{"formula": "a-In–Ga–Zn–O with cation ratio In:Ga:Zn = 3:2:1", "case": "O atom (bonded to 1 In and 2 Ga; 2.66 Å from the defect) at an O vacancy holding one H (charge +1; as H on metal; the missing O was bonded to 1 In, 1 Ga and 2 Zn; nearest metals In at 2.0 Å, Zn at 2.1 Å, Zn at 2.3 Å, Ga at 2.5 Å and In at 3.6 Å)", "xc": "LAK on r2SCAN geometries", "remark": "such values missed their lab check; a learned potential made the glass; includes a lasting rearrangement of the glass; the sign means little, as η is near 1", "¹⁷O quadrupolar coupling constant C_Q [MHz]": -4.69}
{"formula": "monoclinic HfO2", "sg": "P21/c", "case": "Sn on Hf's site next to Ti on Hf's site, charge -1, spin 1/2, about C1 symmetry, nucleus: Ti with 7 O at 2.02 to 2.28 Å, part of the defect and with the most spin", "xc": "HSE06", "remark": "transition-metal guests' couplings missed their lab check; much of the isotropic part may be the PAW potential's error; the orbital term is left out, and may be large", "⁴⁷Ti isotropic hyperfine coupling constant [MHz]": 43.2}
{"formula": "Os", "sg": "P6₃/mmc, #194", "case": "manganese on an osmium site at an I2-type (0001) stacking fault", "xc": "RPBE on r2SCAN geometries", "remark": "not checked against measurements; this method finds another magnetic state", "segregation energy at the site closest to the fault plane (negative = bound) [eV]": -0.103}
{"formula": "gaseous LaCp2(SiH3)", "case": "name: bis(cyclopentadienyl)(silyl)lanthanum", "xc": "ωB97X-D3(BJ)", "center-to-ligand d_min(La–C) [angstrom]": 2.737, "maximum La–C distance (central atom to ligand) [angstrom]": 2.785, "La–Si separation [angstrom]": 2.979, "cyclopentadienyl–lanthanum–cyclopentadienyl angle [°]": 131, "angle subtended at La by the cyclopentadienyl ring centre and the Si atom [°]": 100}
{"formula": "sapphire (Al₂O₃)", "case": "Mg_{Al}–Mg_{Al}, charge -1, spin 1/2, about C1 symmetry, nucleus: Mg with 6 O at 1.91 to 2.29 Å, part of the defect, 2.29 Å from the atom with the most spin", "xc": "HSE06", "remark": "the isotropic part lacks core polarization", "²⁵Mg isotropic hyperfine coupling constant [MHz]": 2.38, "b(²⁵Mg) = (A∥ − a)/2 [MHz]": -0.45}
{"formula": "Al-vacancy defect near the interface of pseudomorphically strained Al₀.₅Ga₀.₅N on GaN(0001)", "case": "1.6 Å into the Al0.5Ga0.5N from interface 1, the Ga face, (0001), of GaN against Al0.5Ga0.5N, at a site bonded to 4 N, Fermi level at the VBM of GaN, against fcc Al", "xc": "r2SCAN", "remark": "one site in one model; the defect moves or rebonds away from this site; includes a wider rearrangement of the stack; not checked against measurements", "E^f (q = +2) [eV]": 9.36}
{"formula": "extra Sb atom in methyl-doped organosilicate glass (SiCOH) at one CH3 to three Si", "case": "total cell charge +2, mean over cells of the lowest-energy site", "xc": "r2SCAN", "remark": "this method missed its lab check; the glass is a bond-switching model", "dNN of Sb [angstrom]": 2.17}
{"formula": "non-polar Pbcn phase of HfO₂ with 6.25% of the cations replaced by Sc and 1.56% of the O sites vacant for charge compensation", "case": "on a (001) polar-phase template at -1% epitaxial strain, in its own energetically favored orientation, one Hf₃₀Sc₂O₆₃ quasirandom configuration", "xc": "r2SCAN+rVV10", "average Bader charge of Sc [e]": 2.12, "average Bader charge of Hf [e]": 2.73, "average Bader charge of O [e]": -1.37}
{"formula": "wurtzite AlN(0001) capacitor with short-circuited Cr(001) electrodes", "case": "8-cation-layer monodomain film, abrupt interfaces, body-centered cubic chromium strained to match", "xc": "r2SCAN+rVV10", "remark": "not checked against measurements", "algebraically smaller principal strain of the electrode made commensurate with the film (compression negative) [%]": -4.8, "principal strain ε_max of the electrode constrained to the film lattice (negative if compressive) [%]": -3.8}
{"formula": "amorphous In-Ga-Zn oxide (In:Ga:Zn = 2:1:2)", "case": "O atom (neighbours Ga at 1.83 Å (which has 4 O), Ga at 1.93 Å (5 O), In at 2.30 Å (5 O), In at 2.58 Å (7 O)), defect-free, quenched sample 5, 1 eV broadening, energy scale calibrated to ZnO's measured peak", "xc": "r2SCAN with half a core hole", "remark": "such values missed their lab check; a learned potential made the glass", "oxygen K-edge XAS onset (0.25 Mb cross-section threshold) [eV]": 532.36, "E_centroid (O K-edge XAS, 528–548 eV) [eV]": 539.00, "O K-edge XAS peak position (1st of 4 peaks) [eV]": 534.2, "position of the 2nd of 4 oxygen K-edge absorption peaks [eV]": 535.6, "O K-edge photoabsorption peak location (no. 3 of 4) [eV]": 537.9, "location of the 4th of 4 maxima in the O K-edge absorption cross-section [eV]": 541.7}
{"formula": "monoclinic ZrO₂", "sg": "P2₁/c, #14", "case": "Ca_{Zr}–C_{O}, charge -1, spin 1/2, on the O site with 3 Zr at a mean 2.09 Å, about C1 symmetry, nucleus: O with 1 C at 1.44 Å and 3 Zr at 2.22 to 2.25 Å, 1.44 Å from the atom with the most spin", "xc": "HSE06", "p-projected spin magnetization within the atom's PAW sphere [electrons]": 0.046}
{"formula": "hydrolysis of the Ge–O bond of Ge(OH)₃-OSiH₃ (a cluster model of SiGe oxide) in aqueous solution", "case": "+4 explicit H2O, pure H2O, associative", "xc": "ωB97M-V/SMD//B3LYP-D4", "remark": "this method missed its lab check; the change with temperature is unreliable", "free energy of activation ΔG_act (80 °C, max. rise from reactants or any prior minimum) [kJ/mol]": 66.2, "common logarithm of the transition-state theory (TST) rate per bond per second in pure water at 80 °C": 3.1, "free energy of activation ΔG_act (160 °C, max. rise from reactants or any prior minimum) [kJ/mol]": 85.8, "common logarithm of the transition-state theory (TST) rate per bond per second in pure water at 160 °C": 2.6}
{"formula": "interstitial H in amorphous SnO2", "xc": "DD-PBE0", "remark": "a learned potential made the glass; leaves out levels buried in the valence band", "inter-site standard deviation of the occupied Kohn-Sham eigenvalue of H, charge -1 [eV]": 0.34}
{"formula": "Si-O bond breaking by H2O in the water-solvated Si(GeH₃)₃-OH cluster model of SiGe", "case": "+3 explicit H2O, pure H2O, associative", "xc": "ωB97M-V/C-PCM//B3LYP-D4", "remark": "this method missed its lab check; the change with temperature is unreliable", "common logarithm of the transition-state theory (TST) rate per bond per second in pure water at 80 °C": -1.6, "common logarithm of the transition-state theory (TST) rate per bond per second in pure water at 160 °C": -0.5}
{"formula": "WCl₅ on θ-TaN(0001) with a full NH layer in place of the next N layer", "case": "molecular adsorbate, areal density 1.12 nm⁻²", "xc": "r2SCAN+rVV10", "remark": "the program warned about an electronic state; an idealized termination", "shortest H-bond distance r(H···Cl), surface N-H donor [angstrom]": 2.51, "largest adsorption-induced change in W-Cl bond length [angstrom]": 0.072}
{"formula": "restructured clean β-Si₃N₄(0001) after a surface uptake of 2.7 HF nm⁻²", "case": "cell area 1.50 nm²", "xc": "RPBE//r2SCAN+rVV10", "remark": "a rebuilt layer, which a real surface needn't reach", "shift of the vacuum level from the unmodified surface, relative to the potential deep in the slab [eV]": -0.44}
{"formula": "N interstitial defect near the interface between SiO₂ and the underlying Si₃N₄", "case": "depth of 1.2 Å in amorphous SiO₂ from interface 1, 1 N neighbor(s) in charge state +3, 3 Si neighbor(s) in charge state -3", "xc": "TASK", "remark": "one site in one model; its rebonding leaves an atom further out short of a bond; the defect moves or rebonds away from this site; not converged with the cell's size; its depth differs with its charge; the same calculation in HSE06 missed its lab check", "U_eff (q = +2) [eV]": 1.07, "U_eff (q = +1) [eV]": 0.36}
{"formula": "gas-phase insertion TaH3Cp2 + SiHCl → TaH2(SiH2Cl)Cp2", "xc": "ωB97M-V//ωB97X-D3(BJ)", "remark": "this method missed its lab check on activation energies", "activation enthalpy at 298 K relative to the separated reactants on the singlet surface [kJ/mol]": -82.0}
{"formula": "supported Mn_2 cluster on 1L PtSe₂ (1T polytype)", "case": "no reaction with the surface", "xc": "HSE06+D3(BJ)//r2SCAN+rVV10", "remark": "the same calculation in r2SCAN+rVV10 missed its lab check; rests on an intact structure that is metastable against reacting with the surface; the heaped form may be barely stable, or a saddle; its magnetic state differs between methods; the flat form isn't level", "energy change on going from the flat-lying to the heaped or upright form [eV]": 1.19}
{"formula": "cubic perovskite SrTiO₃", "case": "Mn_{Ti}", "xc": "r2SCAN", "remark": "this charge state isn't settled", "shortest Mn–O bond length, q = +3 [angstrom]": 1.81, "displacement of Mn from the lattice site in charge state +3 [angstrom]": 0.01}
{"formula": "uncovered (111) face of rhodium", "case": "surface Rh atom (bonded to H and 9 Rh, and to Si of the adsorbate; 0.1 Å above the adsorbate-free surface's top heavy atom) beside reacted SiHCl3 (split into Cl2Si (on Rh), H (on Rh) and Cl (on Rh)), areal coverage of 1.01 per square nanometer", "xc": "r2SCAN on r2SCAN+rVV10 geometries", "remark": "other products may be lower", "Rh Bader charge (ground state) [e]": -0.36, "QTAIM charge of Rh in the presence of the core hole, including the hole's charge [e]": -0.40}
{"formula": "bare Ni(111)", "case": "ordered monolayer of the amine C10H6F17N (R-NH2 → RNH2*, R = 1H,1H,2H,2H-perfluorodecyl), 2.75 molecules per nm², 1 per cell", "xc": "rev-vdW-DF2", "remark": "this kind of calculation missed its lab check", "film thickness from the topmost atom of the uncoated substrate to the topmost atom of the monolayer, ignoring hydrogen [angstrom]": 11.8}
{"formula": "amorphous SiO2 with 4.1 OH per nm²", "case": "surface O atom (bonded to Si, and to Sb of the adsorbate; 0.3 Å below the adsorbate-free surface's top heavy atom; one of 2 alike) beside the adsorbed product of the step O-H* + O-Sb(OEt)2* → (O)2Sb(OEt)* + EtOH (earlier: Sb(OEt)3 binds at O-H and loses OEt as EtOH), coverage 0.69 per nm²", "xc": "r2SCAN on r2SCAN+rVV10 geometries", "remark": "one small patch, and a learned potential made the glass; the surface is metastable, as it has a lower form; the product may have lower forms; less sure, as electrons probably drifted into a level that the hole pulls down", "QTAIM charge of O in the presence of the core hole, including the hole's charge [e]": -0.84}
{"formula": "wurtzite GaN", "case": "Zn_{Ga}–Li_{Ga}, net spin moment: 1 μB for charge -2, 0 μB for charge -3", "xc": "HSE06", "remark": "the pair isn't bound at some charges", "(2−/3−) defect level above the top of the valence band [eV]": 2.00, "(2−/3−) defect level below the bottom of the conduction band [eV]": 1.21}
{"formula": "SiH4 adsorbed on Si-terminated CoSi2(111) precovered with 2.7 Me-amd per nm²", "case": "1.49 nm² cell, Me-amd: N,N'-dimethylacetamidinate", "xc": "r2SCAN+rVV10//rev-vdW-DF2", "remark": "the same calculation in rev-vdW-DF2 missed its lab check on clean surfaces; the layer rearranges into a lower form than its reference; the layer has a lower arrangement that the search missed; the clean surface's cell may differ in width", "change in E_ads with respect to the pristine surface (positive = less strongly bound) [eV]": -0.22}
{"formula": "ZB InP", "case": "Hᵢ–N_{P}, charge 0, spin 1/2, about C3v symmetry, nucleus: N with 1 H at 1.03 Å and 3 In at 2.23 Å, part of the defect, 3.35 Å from the atom with the most spin", "xc": "PBEsol on HSE06 geometries", "¹⁴N Fermi contact hyperfine constant [MHz]": 55.9, "¹⁴N anisotropic hyperfine constant b (A∥ = a + 2b) [MHz]": 2.48, "CQ(¹⁴N) [MHz]": 0.08, "net spin within the atom's Voronoi cell [electrons]": 0.055}
{"formula": "third transition state in the aqueous cleavage of the Si-O bond of SiF3-OSi(OH)3 (a cluster model of SiO2) by water (helped by acetic acid)", "case": "3 further explicit waters, etchant at 1 mol/L, associative path; at this point: 2 H transfers", "xc": "ωB97M-V/SMD//B3LYP-D4", "Wiberg bond order between the central Si and the leaving O": 0.43, "IAO atomic charge at the Si centre [e]": 1.97, "partial charge on the leaving oxygen from intrinsic atomic orbital analysis [e]": -0.89}
{"formula": "single Pb atom adsorbed on monolayer 1T-ZrS₂", "xc": "r2SCAN+rVV10", "remark": "this method missed its lab check on metal adatoms; may depend on the cell and k-mesh", "adsorption energy relative to the free atom (negative = bound) [eV]": -2.374}
{"formula": "a-In–Ga–Zn–O with cation ratio In:Ga:Zn = 1:1:4", "case": "O atom (bonded to 4 Zn; 3.58 Å from the defect) at an O vacancy (charge +2; the missing O was bonded to 1 In and 2 Zn; nearest metals Zn at 1.9 Å, Zn at 2.2 Å, Zn at 2.6 Å, In at 3.0 Å and In at 3.4 Å)", "xc": "LAK on r2SCAN geometries", "remark": "such values missed their lab check; a learned potential made the glass", "¹⁷O quadrupolar coupling constant C_Q [MHz]": -1.43}
{"formula": "dissociation step HCp(ad) → Cp(ad) + H(ad) on the Al/Ru termination of RuAl(110)", "xc": "rev-vdW-DF2", "remark": "this method missed its lab check", "forward activation barrier from the adsorbed reactant [eV]": 0.49, "energy of the activated complex relative to the reactant in the gas phase [eV]": -1.59}
{"formula": "CF₂ on a GaAs(100)-(2×2) surface terminated by As-S heterodimers", "case": "molecular adsorbate, areal density 0.78 nm⁻²", "xc": "ωB97M-V//r2SCAN+rVV10", "remark": "not checked against measurements; at best metastable, as a reacted form is lower in r2SCAN+rVV10; a bond of the surface opens", "ΔE_ads (negative means binding) [eV]": -1.47}
{"formula": "Sn_In near the a-HfO₂/a-In₃GaZn₂O₈ interface", "case": "layer: amorphous In₃GaZn₂O₈, distance from interface 2: 1.8 Å, bonded atoms: 6 O", "xc": "HISS", "remark": "one site in one model; shallow levels aren't counted", "lowest-formation-energy charge state across the whole amorphous In₃GaZn₂O₈ band gap [e]": 1}